| Crystal | Case | Method | Result |
|---|---|---|---|
| monoclinic (P21/c) Hf0.5Zr0.5O2 with La on 6.25% of the cation sites and compensating vacancies on 1.56% of the O sites | clamped to the polar phase's (001) plane at -3% biaxial strain, in its own lowest orientation, one quasi-random Hf15Zr15La2O63 cell | r2SCAN+rVV10 | average Bader charge of La 2.12 e; average Bader charge of Hf 2.71 e; average Bader charge of Zr 2.67 e; average Bader charge of O -1.35 e |
| Hf0.5Zr0.5O2 in the antipolar Pbca structure, dual-substituted on the cation sublattice with 6.25% La and 6.25% Ta | no applied stress, one SQS realization with cell contents Hf14Zr14La2Ta2O64 | r2SCAN+rVV10 | average Bader charge of La 2.15 e; average Bader charge of Hf 2.73 e; average Bader charge of Zr 2.69 e; average Bader charge of Ta 3.04 e; average Bader charge of O -1.35 e |
| Pca21-phase Hf0.5Zr0.5O2 doped with 3.12% La and 3.12% Al (cation-site basis) and containing 1.56% compensating O vacancies (O-site basis) | no applied stress, one SQS realization with cell contents Hf15Zr15LaAlO63 | r2SCAN+rVV10 | average Bader charge of La 2.12 e; average Bader charge of Hf 2.73 e; average Bader charge of Zr 2.69 e; average Bader charge of Al 2.59 e; average Bader charge of O -1.36 e |
| monoclinic (P21/c) Hf0.5Zr0.5O2 with La on 6.25% of the cation sites, Ga on 6.25% of the cation sites and compensating vacancies on 3.12% of the O sites | stress-free, one quasi-random Hf14Zr14La2Ga2O62 cell | r2SCAN+rVV10 | average Bader charge of La 2.15 e; average Bader charge of Hf 2.71 e; average Bader charge of Zr 2.68 e; average Bader charge of Ga 1.99 e; average Bader charge of O -1.35 e |